Relaxed structures from a DFT study of interstitial O near the interface of orthorhombic HfO2(100) on amorphous SiO2

They can include metastable forms and reference structures, such as a clean host or a free molecule. Learned potentials proposed many of the starting structures, and made any amorphous part.

A periodic cell (Hf50O175Si37), relaxed in r2SCAN:
262
Lattice="11.2608 0 0 0.0512 11.2991 0 0 0 25.829" pbc="T T T"
O 9.637 7.985 0.01
O 11.152 10.232 0.031
O 6.692 1.087 0.139
O 2.87 6.019 0.176
O 4.936 7.639 0.22
O 9.26 1.912 0.298
O 0.332 6.769 0.334
O 7.232 8.85 0.271
O 4.848 4.146 0.42
O 2.438 10.918 0.39
Hf 2.396 1.846 0.947
Hf 9.065 4.122 0.949
Hf 1.084 4.958 0.946
Hf 3.541 9.293 1.077
Hf 11.243 8.586 1.19
Hf 6.795 10.697 1.248
Hf 4.613 5.875 1.298
Hf 10.416 0.62 1.433
Hf 5.869 2.797 1.352
Hf 8.191 7.388 1.406
O 8.746 10.709 1.746
O 4.216 1.599 1.785
O 10.858 3.687 1.835
O 6.551 6.188 1.875
O 1.846 8.425 1.886
O 0.941 1.096 2.45
O 7.663 3.325 2.416
O 2.011 3.401 2.428
O 5.31 10.056 2.393
O 8.854 5.591 2.574
O 4.147 7.881 2.64
O 9.886 7.908 2.557
O 6.457 1.019 2.719
O 3.209 5.573 2.669
O 10.988 10.198 2.669
O 5.283 3.999 3.033
O 0.713 6.108 2.952
O 7.473 8.627 3.001
O 3.011 10.675 3.028
O 9.757 1.62 3.116
Hf 4.586 0.517 3.599
Hf 0.255 2.847 3.607
Hf 7.027 5.102 3.641
Hf 2.409 7.304 3.61
Hf 9.231 9.667 3.708
Hf 7.909 1.814 4.011
Hf 3.409 4.064 4.016
Hf 10.26 6.284 4.014
Hf 5.624 8.562 3.957
Hf 1.253 10.842 3.974
O 3.468 1.964 4.455
O 10.281 4.219 4.512
O 5.791 6.499 4.481
O 1.226 8.749 4.496
O 8.048 11.055 4.523
O 0.494 1.292 5.017
O 5.033 10.32 5.016
O 7.255 3.562 5.05
O 2.721 5.812 5.118
O 9.512 8.083 5.05
O 1.655 3.543 5.209
O 8.42 5.812 5.206
O 3.906 8.057 5.231
O 10.658 10.345 5.244
O 6.134 1.3 5.301
O 4.636 4.25 5.725
O 0.149 6.511 5.733
O 6.896 8.79 5.694
O 2.439 11.045 5.72
O 9.104 2.021 5.756
Hf 2.281 1.8 6.263
Hf 9.054 4.075 6.279
Hf 4.539 6.332 6.266
Hf 0.055 8.606 6.254
Hf 6.809 10.86 6.268
Hf 10.306 0.632 6.597
Hf 5.821 2.873 6.65
Hf 8.066 7.403 6.589
Hf 3.628 9.643 6.599
Hf 1.342 5.119 6.652
O 6.38 6.2 7.119
O 1.903 8.516 7.117
O 4.097 1.733 7.176
O 10.88 3.947 7.15
O 8.622 10.781 7.154
O 0.818 1.133 7.584
O 9.846 7.933 7.634
O 5.381 10.207 7.649
O 7.598 3.425 7.706
O 3.131 5.641 7.685
O 8.736 5.664 7.829
O 4.27 7.931 7.823
O 10.979 10.175 7.794
O 6.482 1.156 7.94
O 1.97 3.376 7.904
O 0.741 6.229 8.348
O 7.479 8.522 8.344
O 9.719 1.728 8.414
O 5.229 3.945 8.42
O 3.051 10.768 8.363
Hf 4.707 0.64 8.937
Hf 0.167 2.877 8.921
Hf 6.921 5.192 8.894
Hf 2.481 7.414 8.851
Hf 9.169 9.7 8.861
Hf 1.198 10.799 9.125
Hf 10.149 6.414 9.177
Hf 7.882 1.908 9.326
Hf 3.4 4.026 9.323
Hf 5.657 8.679 9.286
O 1.161 8.732 9.623
O 5.71 6.582 9.734
O 10.255 4.333 9.797
O 3.485 1.954 9.94
O 8.168 11.191 9.916
O 0.583 1.233 10.098
O 2.705 5.816 10.24
O 9.516 8.14 10.234
O 5.101 10.434 10.254
O 10.635 10.35 10.331
O 7.265 3.698 10.395
O 8.346 5.952 10.403
O 3.818 8.167 10.426
O 6.126 1.464 10.595
O 1.575 3.54 10.592
O 4.615 4.281 11.034
O 11.242 6.539 11.01
O 6.91 8.886 11.009
O 9.108 2.188 11.12
O 2.222 10.849 11.059
Hf 4.429 6.388 11.391
Hf 0.099 8.638 11.408
Hf 2.154 1.575 11.473
Hf 9.021 4.248 11.455
Hf 6.699 10.941 11.644
Hf 9.97 0.419 11.667
Hf 1.236 5.271 11.837
Hf 8.162 7.511 11.879
Hf 5.903 3.07 12.1
O 1.807 8.243 12.243
Hf 3.329 9.523 12.237
O 6.284 6.234 12.359
O 10.821 3.981 12.496
O 8.439 11.039 12.548
O 0.292 1.48 12.615
O 3.03 5.811 12.818
O 3.477 1.018 12.896
O 4.546 7.882 12.936
O 9.837 8.167 12.869
O 10.971 10.285 12.906
O 8.794 5.771 12.956
O 6.092 1.286 13.1
O 5.177 10.379 13.059
O 1.913 3.293 13.218
O 7.544 3.73 13.211
Si 0.302 2.879 13.403
O 4.555 3.431 13.585
Si 5.92 7.326 13.578
O 7.243 8.186 13.612
Si 4.785 0.534 13.743
O 0.807 5.867 13.751
Si 10.324 9.255 13.996
O 2.709 9.89 14.112
Si 7.989 5.02 14.157
Si 2.291 6.121 14.3
Si 3.164 3.514 14.364
O 0.343 8.691 14.79
O 11.059 2.706 14.877
O 5.574 6.372 14.881
O 2.606 7.455 15.124
Si 1.917 8.928 15.12
O 9.205 9.598 15.11
O 2.853 4.873 15.167
O 6.861 5.735 15.167
O 4.751 0.688 15.37
O 2.834 2.337 15.433
O 9.029 4.85 15.39
O 0.402 0.297 15.958
Si 11.058 1.769 16.192
Si 4.076 1.833 16.335
O 9.552 7.326 16.386
O 5.011 3.168 16.5
O 9.499 1.577 16.577
Si 9.232 8.911 16.594
O 1.855 9.519 16.646
Si 9.498 5.74 16.684
Si 0.619 10.449 17.117
O 7.47 3.094 17.237
O 10.895 5.064 17.159
O 0.577 2.611 17.33
O 7.809 9.114 17.393
O 10.476 9.639 17.366
Si 6.011 3.595 17.697
O 3.653 1.396 17.844
Si 8.662 2.192 17.811
O 8.584 5.541 17.984
O 6.056 5.158 18.14
Si 11.092 3.791 18.153
O 0.969 11.257 18.478
O 8.012 0.98 18.648
O 9.696 3.112 18.671
Si 7.338 5.791 18.944
Si 7.092 8.884 18.858
O 5.561 2.736 18.994
O 5.476 9.017 19.143
Si 4.25 1.848 19.304
O 7.349 7.357 19.274
O 0.713 4.232 19.407
O 1.272 6.853 19.68
Si 8.436 0.091 19.924
O 7.796 9.936 19.866
Si 0.355 10.912 19.933
O 10.069 11.262 19.962
O 4.706 0.529 20.094
O 0.54 9.329 20.073
O 3.307 2.663 20.364
O 7.501 5.041 20.366
Si 1.184 5.396 20.389
O 3.086 8.698 20.368
Si 1.554 8.196 20.551
Si 4.696 8.759 20.565
O 2.661 5.104 20.945
O 0.999 0.445 21.113
O 8.016 0.878 21.247
O 5.112 4.346 21.165
O 5.192 7.41 21.318
Si 3.603 3.898 21.411
Si 6.616 4.614 21.647
Si 4.698 0.168 21.677
O 0.194 5.49 21.672
O 5.08 9.897 21.66
O 1.104 7.908 22.087
O 7.256 3.26 22.229
O 3.277 0.421 22.345
Si 7.255 1.665 22.395
Si 1.707 0.663 22.533
O 5.757 1.07 22.499
O 6.522 5.763 22.793
Si 0.464 6.601 22.824
Si 5.471 7 22.863
O 3.427 3.655 23.012
O 1.421 2.145 23.124
O 4.095 6.662 23.632
O 1.239 10.892 23.647
O 10.361 6.771 23.667
O 6.171 8.204 23.723
O 8.086 1.401 23.765
O 1.617 6.183 23.861
Si 2.54 2.849 24.11
Si 2.831 6.941 24.643
O 3.325 1.732 24.954
O 2.657 8.473 25.133
Si 5.864 8.673 25.221
Si 1.14 11.073 25.232
Si 7.894 1.928 25.252
Si 10.14 6.437 25.253
O 1.885 3.58 25.467
O 10.631 4.785 25.5
O 7.404 3.429 25.608
O 5.189 10.1 25.601
O 0.582 1.243 25.753
O 8.592 5.893 25.8

A periodic cell (Hf50O175Si37), relaxed in r2SCAN:
262
Lattice="11.2608 0 0 0.0512 11.2991 0 0 0 25.829" pbc="T T T"
O 9.638 7.986 0.011
O 11.156 10.233 0.03
O 6.699 1.086 0.135
O 2.868 6.021 0.172
O 4.932 7.644 0.217
O 9.264 1.913 0.299
O 0.333 6.77 0.332
O 7.231 8.848 0.27
O 4.848 4.145 0.424
O 2.442 10.922 0.391
Hf 2.401 1.847 0.946
Hf 9.069 4.122 0.952
Hf 1.084 4.96 0.951
Hf 3.542 9.298 1.085
Hf 11.248 8.587 1.188
Hf 6.801 10.697 1.248
Hf 4.614 5.878 1.292
Hf 10.421 0.62 1.433
Hf 5.873 2.796 1.353
Hf 8.193 7.387 1.407
O 8.752 10.706 1.744
O 4.221 1.595 1.781
O 10.862 3.687 1.837
O 6.552 6.186 1.874
O 1.849 8.423 1.89
O 0.948 1.094 2.448
O 7.67 3.323 2.417
O 2.016 3.4 2.431
O 5.318 10.053 2.394
O 8.858 5.591 2.574
O 4.152 7.88 2.641
O 9.893 7.905 2.556
O 6.463 1.017 2.717
O 3.219 5.57 2.669
O 10.995 10.196 2.669
O 5.291 3.989 3.038
O 0.721 6.104 2.95
O 7.48 8.624 3.001
O 3.018 10.67 3.023
O 9.764 1.619 3.115
Hf 4.594 0.514 3.598
Hf 0.263 2.844 3.608
Hf 7.032 5.098 3.642
Hf 2.416 7.3 3.611
Hf 9.239 9.663 3.708
Hf 7.916 1.812 4.011
Hf 3.418 4.06 4.017
Hf 10.267 6.281 4.014
Hf 5.631 8.558 3.958
Hf 1.26 10.838 3.973
O 3.477 1.96 4.454
O 10.291 4.217 4.511
O 5.797 6.495 4.481
O 1.237 8.746 4.498
O 8.056 11.052 4.521
O 0.503 1.287 5.014
O 9.521 8.079 5.05
O 5.04 10.317 5.013
O 7.263 3.558 5.05
O 2.73 5.808 5.12
O 1.665 3.539 5.212
O 8.428 5.806 5.204
O 3.914 8.053 5.233
O 10.667 10.34 5.242
O 6.142 1.296 5.301
O 4.644 4.245 5.727
O 0.161 6.506 5.732
O 6.905 8.786 5.689
O 2.449 11.042 5.717
O 9.114 2.018 5.752
Hf 2.291 1.796 6.264
Hf 9.065 4.071 6.279
Hf 4.547 6.328 6.267
Hf 0.066 8.601 6.254
Hf 6.817 10.854 6.266
Hf 10.317 0.629 6.592
Hf 5.83 2.869 6.65
Hf 8.076 7.398 6.587
Hf 3.635 9.64 6.599
Hf 1.355 5.114 6.656
O 10.894 3.944 7.148
O 6.388 6.195 7.117
O 1.91 8.516 7.123
O 4.105 1.728 7.178
O 8.63 10.78 7.154
O 0.829 1.127 7.579
O 9.858 7.925 7.632
O 5.388 10.202 7.645
O 7.607 3.419 7.7
O 3.144 5.637 7.691
O 8.744 5.659 7.827
O 4.275 7.929 7.825
O 10.985 10.169 7.791
O 6.491 1.149 7.94
O 1.986 3.372 7.915
O 0.756 6.226 8.35
O 7.489 8.519 8.331
O 9.736 1.726 8.399
O 5.237 3.935 8.423
O 3.063 10.768 8.366
Hf 4.717 0.637 8.936
Hf 0.18 2.871 8.919
Hf 6.923 5.191 8.895
Hf 2.497 7.408 8.859
Hf 9.177 9.693 8.857
Hf 1.208 10.784 9.122
Hf 10.163 6.405 9.173
Hf 7.903 1.901 9.315
Hf 3.416 4.029 9.342
Hf 5.666 8.678 9.282
O 1.172 8.718 9.628
O 5.713 6.582 9.73
O 10.276 4.332 9.788
O 8.197 11.192 9.922
O 3.514 1.953 9.972
O 0.607 1.225 10.089
O 9.53 8.131 10.232
O 5.118 10.437 10.249
O 2.718 5.817 10.251
O 10.648 10.339 10.327
O 7.28 3.686 10.382
O 8.357 5.942 10.397
O 3.837 8.174 10.45
O 6.152 1.454 10.6
O 1.592 3.534 10.604
O 4.656 4.304 11.039
O 11.249 6.528 11.018
O 6.943 8.895 10.963
O 9.149 2.184 11.077
O 2.21 10.824 11.06
Hf 9.031 4.237 11.444
Hf 4.442 6.41 11.415
Hf 0.112 8.63 11.412
Hf 2.156 1.553 11.477
Hf 9.968 0.409 11.653
Hf 6.708 10.917 11.652
Hf 1.248 5.263 11.841
Hf 8.177 7.516 11.86
Hf 5.919 3.03 12.072
O 6.297 6.336 12.341
O 1.813 8.23 12.26
Hf 3.319 9.533 12.283
O 10.821 3.982 12.493
O 0.282 1.471 12.608
O 8.444 11.062 12.555
O 3.042 5.804 12.824
O 3.441 0.909 12.908
O 9.853 8.134 12.876
O 10.966 10.266 12.904
O 8.722 5.748 12.967
O 4.539 7.88 13.013
O 6.076 1.256 13.093
O 5.191 10.348 13.074
O 1.9 3.266 13.228
O 7.636 3.596 13.157
Si 0.287 2.869 13.397
O 4.513 3.32 13.525
O 7.258 8.329 13.526
Si 5.977 7.403 13.589
Si 4.78 0.504 13.749
O 0.827 5.829 13.769
Si 10.32 9.239 13.998
Si 7.918 4.924 14.12
O 2.7 9.861 14.159
Si 2.31 6.098 14.311
Si 3.164 3.472 14.355
O 6.353 5.184 14.647
O 0.328 8.673 14.809
O 11.017 2.701 14.865
O 6 6.558 15.036
O 9.199 9.605 15.105
O 2.916 4.85 15.152
O 2.584 7.422 15.166
Si 1.898 8.896 15.157
O 4.745 0.664 15.376
O 2.821 2.311 15.44
O 8.85 4.969 15.429
O 0.406 0.301 15.958
Si 11.045 1.767 16.184
Si 4.068 1.808 16.34
O 9.526 7.363 16.428
O 5 3.144 16.492
O 9.49 1.561 16.578
Si 9.207 8.95 16.603
Si 9.454 5.778 16.705
O 1.824 9.501 16.679
O 10.848 5.05 17.097
Si 0.603 10.461 17.128
O 7.463 3.091 17.222
O 0.563 2.624 17.313
O 7.778 9.156 17.391
O 10.445 9.68 17.378
Si 6.004 3.594 17.677
Si 8.649 2.185 17.806
O 3.657 1.379 17.854
O 8.599 5.561 18.041
Si 11.065 3.803 18.125
O 6.062 5.164 18.097
O 0.953 11.277 18.485
O 7.99 0.982 18.647
O 9.682 3.111 18.66
Si 7.312 5.806 18.947
Si 7.062 8.91 18.855
O 5.549 2.761 18.988
O 5.448 9.055 19.149
Si 4.251 1.857 19.307
O 7.3 7.375 19.251
O 0.68 4.273 19.371
O 1.255 6.877 19.675
Si 8.415 0.1 19.928
O 7.783 9.942 19.873
Si 0.335 10.931 19.938
O 10.049 11.283 19.969
O 4.732 0.557 20.113
O 0.517 9.348 20.078
O 3.291 2.669 20.354
O 7.461 5.061 20.369
Si 1.161 5.415 20.373
O 3.066 8.721 20.375
Si 1.534 8.216 20.554
Si 4.675 8.782 20.572
O 2.636 5.108 20.924
O 0.979 0.461 21.119
O 7.986 0.893 21.244
O 5.084 4.358 21.165
O 5.177 7.429 21.315
Si 3.575 3.905 21.403
Si 4.693 0.187 21.693
Si 6.585 4.624 21.652
O 0.178 5.502 21.662
O 5.057 9.913 21.675
O 1.085 7.919 22.087
O 7.23 3.271 22.231
O 3.263 0.452 22.335
Si 7.242 1.677 22.404
Si 1.693 0.676 22.535
O 5.75 1.072 22.535
O 6.497 5.773 22.796
Si 0.452 6.607 22.821
Si 5.455 7.017 22.861
O 3.398 3.667 23.004
O 1.399 2.154 23.132
O 4.078 6.681 23.627
O 1.242 10.895 23.647
O 10.351 6.769 23.667
O 6.163 8.216 23.72
O 8.095 1.419 23.761
O 1.607 6.191 23.857
Si 2.526 2.856 24.11
Si 2.817 6.95 24.645
O 3.318 1.738 24.946
O 2.643 8.48 25.14
Si 5.861 8.678 25.222
Si 1.144 11.074 25.233
Si 7.899 1.932 25.253
Si 10.139 6.437 25.254
O 1.882 3.584 25.471
O 10.631 4.785 25.502
O 7.406 3.431 25.612
O 5.189 10.104 25.605
O 0.584 1.244 25.753
O 8.592 5.893 25.801

A periodic cell (Hf50O175Si37, charge +1, net moment 1 μB), relaxed in r2SCAN:
262
Lattice="11.2608 0 0 0.0512 11.2991 0 0 0 25.829" pbc="T T T"
O 9.63 7.985 0.006
O 11.142 10.236 0.033
O 6.688 1.09 0.132
O 2.861 6.021 0.167
O 4.926 7.647 0.223
O 9.255 1.908 0.292
O 0.322 6.766 0.329
O 7.225 8.849 0.276
O 4.846 4.146 0.417
O 2.431 10.917 0.389
Hf 2.396 1.843 0.939
Hf 9.062 4.118 0.937
Hf 1.078 4.953 0.922
Hf 3.536 9.293 1.068
Hf 11.239 8.585 1.181
Hf 6.791 10.7 1.238
Hf 5.87 2.795 1.341
Hf 4.608 5.876 1.282
Hf 10.413 0.619 1.425
Hf 8.187 7.388 1.402
O 8.741 10.706 1.749
O 4.216 1.6 1.784
O 10.855 3.692 1.829
O 6.543 6.19 1.875
O 1.842 8.425 1.885
O 0.937 1.099 2.446
O 7.661 3.328 2.409
O 2.011 3.405 2.424
O 5.314 10.06 2.393
O 8.85 5.593 2.575
O 9.884 7.909 2.553
O 6.459 1.021 2.713
O 3.216 5.578 2.666
O 4.142 7.892 2.651
O 10.989 10.197 2.667
O 5.284 3.992 3.035
O 0.715 6.112 2.954
O 7.474 8.617 3.013
O 3.011 10.681 3.027
O 9.755 1.624 3.112
Hf 4.588 0.519 3.589
Hf 0.254 2.851 3.593
Hf 7.021 5.104 3.631
Hf 2.401 7.303 3.599
Hf 9.227 9.669 3.697
Hf 7.908 1.818 3.997
Hf 3.41 4.066 4.003
Hf 10.257 6.287 4.003
Hf 5.623 8.563 3.955
Hf 1.253 10.846 3.963
O 3.468 1.965 4.455
O 10.279 4.224 4.507
O 5.791 6.499 4.489
O 1.237 8.753 4.501
O 8.049 11.06 4.524
O 0.496 1.295 5.009
O 7.256 3.566 5.047
O 9.516 8.086 5.05
O 5.033 10.323 5.015
O 2.726 5.817 5.117
O 1.655 3.55 5.207
O 8.416 5.819 5.211
O 10.657 10.347 5.235
O 6.131 1.306 5.296
O 3.921 8.057 5.26
O 4.637 4.255 5.726
O 0.15 6.515 5.733
O 6.899 8.795 5.705
O 2.438 11.046 5.725
O 9.104 2.029 5.752
Hf 2.285 1.804 6.246
Hf 0.06 8.608 6.24
Hf 9.058 4.08 6.262
Hf 4.544 6.328 6.263
Hf 6.805 10.863 6.256
Hf 10.305 0.636 6.57
Hf 5.827 2.878 6.634
Hf 1.351 5.129 6.636
Hf 8.069 7.409 6.583
Hf 3.626 9.647 6.599
O 10.884 3.965 7.143
O 6.379 6.217 7.135
O 1.905 8.513 7.124
O 4.098 1.748 7.178
O 8.618 10.791 7.154
O 0.811 1.145 7.569
O 9.845 7.941 7.635
O 5.379 10.213 7.649
O 7.602 3.432 7.704
O 3.136 5.649 7.691
O 8.74 5.671 7.834
O 10.978 10.178 7.778
O 6.484 1.162 7.934
O 1.976 3.383 7.902
O 4.26 7.949 7.884
O 9.722 1.734 8.405
O 5.238 3.956 8.42
O 0.754 6.244 8.352
O 7.477 8.53 8.374
O 3.05 10.787 8.371
Hf 9.168 9.712 8.842
Hf 4.709 0.647 8.917
Hf 0.162 2.894 8.894
Hf 6.931 5.193 8.881
Hf 2.474 7.427 8.865
Hf 1.183 10.828 9.09
Hf 10.16 6.426 9.164
Hf 7.888 1.907 9.307
Hf 3.408 4.035 9.301
Hf 5.655 8.687 9.306
O 1.18 8.757 9.625
O 10.271 4.352 9.791
O 5.728 6.582 9.76
O 8.156 11.184 9.921
O 3.503 1.965 9.953
O 0.6 1.271 10.078
O 2.73 5.827 10.247
O 9.528 8.151 10.233
O 5.122 10.453 10.248
O 10.631 10.376 10.314
O 7.276 3.704 10.395
O 8.357 5.958 10.414
O 6.142 1.477 10.598
O 1.59 3.565 10.589
O 3.87 8.191 10.564
O 4.636 4.284 11.037
O 11.275 6.561 11.005
O 2.142 10.879 11.035
O 9.121 2.184 11.095
O 6.906 8.866 11.082
Hf 2.143 1.61 11.447
Hf 9.042 4.233 11.438
Hf 4.458 6.361 11.381
Hf 0.105 8.675 11.395
Hf 6.701 10.934 11.64
Hf 9.959 0.421 11.667
Hf 1.247 5.284 11.822
Hf 8.206 7.511 11.849
Hf 5.937 3.036 12.075
O 1.795 8.33 12.276
Hf 3.224 9.704 12.283
O 6.214 6.241 12.419
O 10.845 3.976 12.473
O 0.291 1.48 12.599
O 8.434 11.041 12.557
O 3.037 5.901 12.846
O 3.431 0.813 12.872
O 9.87 8.155 12.851
O 10.959 10.292 12.906
O 8.785 5.714 12.958
O 6.048 1.236 13.079
O 4.381 7.911 13.072
O 5.196 10.292 13.073
O 1.939 3.263 13.2
O 7.619 3.618 13.221
Si 0.315 2.876 13.389
O 4.545 3.358 13.54
O 7.431 8.041 13.717
Si 4.777 0.457 13.752
O 0.799 5.803 13.76
Si 6.385 6.891 13.904
Si 10.313 9.255 13.993
Si 8.084 4.885 14.187
O 2.705 9.867 14.212
Si 2.258 6.096 14.335
O 4.914 7.705 14.277
Si 3.181 3.472 14.356
O 6.774 5.656 14.85
O 0.315 8.693 14.807
O 11.089 2.713 14.866
O 2.913 4.852 15.142
O 9.186 9.596 15.097
O 2.503 7.407 15.211
Si 1.873 8.908 15.195
O 4.744 0.644 15.37
O 2.844 2.303 15.423
O 9.089 4.803 15.433
O 0.402 0.291 15.952
Si 11.079 1.774 16.183
Si 4.079 1.794 16.342
O 9.531 7.316 16.376
O 9.516 1.594 16.549
O 5.024 3.124 16.491
Si 9.198 8.906 16.583
Si 9.532 5.735 16.715
O 1.793 9.499 16.715
Si 0.563 10.461 17.14
O 7.479 3.063 17.241
O 10.934 5.092 17.203
O 0.602 2.627 17.309
O 7.761 9.085 17.359
O 10.416 9.654 17.369
Si 6.018 3.553 17.701
O 3.648 1.372 17.848
Si 8.69 2.176 17.806
O 8.588 5.521 17.985
O 6.064 5.125 18.115
Si 11.121 3.786 18.164
O 0.82 0.013 18.481
O 8.075 0.941 18.629
O 9.719 3.103 18.66
Si 7.067 8.866 18.841
Si 7.334 5.768 18.942
O 5.562 2.701 18.994
O 5.455 9.002 19.136
O 7.327 7.336 19.245
Si 4.242 1.827 19.314
O 0.738 4.202 19.426
O 1.279 6.834 19.676
O 7.785 9.912 19.839
Si 8.427 0.062 19.934
O 0.571 9.322 20.01
Si 0.338 10.903 19.953
O 4.69 0.51 20.108
O 10.049 11.207 20.084
O 3.304 2.657 20.363
O 7.497 5.028 20.364
Si 1.192 5.383 20.399
O 3.09 8.681 20.386
Si 1.554 8.185 20.537
Si 4.697 8.747 20.572
O 2.667 5.102 20.962
O 1.022 0.429 21.109
O 7.942 0.871 21.218
O 5.115 4.334 21.152
O 5.204 7.398 21.317
Si 3.607 3.89 21.412
Si 4.695 0.151 21.692
Si 6.613 4.605 21.65
O 0.189 5.485 21.67
O 5.095 9.884 21.664
O 1.067 7.918 22.067
O 7.251 3.253 22.237
O 3.276 0.387 22.368
Si 7.233 1.658 22.396
Si 1.709 0.649 22.537
O 5.734 1.071 22.521
O 6.515 5.75 22.798
Si 0.447 6.608 22.813
Si 5.472 6.993 22.865
O 3.44 3.646 23.014
O 1.43 2.135 23.12
O 4.09 6.667 23.631
O 1.222 10.884 23.648
O 10.346 6.772 23.66
O 6.176 8.194 23.727
O 8.084 1.387 23.755
O 1.605 6.202 23.851
Si 2.547 2.841 24.103
Si 2.822 6.947 24.635
O 3.329 1.729 24.957
O 2.648 8.477 25.134
Si 7.893 1.924 25.239
Si 10.13 6.437 25.244
Si 5.861 8.674 25.218
Si 1.132 11.072 25.23
O 1.884 3.576 25.457
O 10.623 4.782 25.486
O 7.404 3.426 25.597
O 5.186 10.101 25.597
O 0.579 1.244 25.751
O 8.585 5.893 25.8
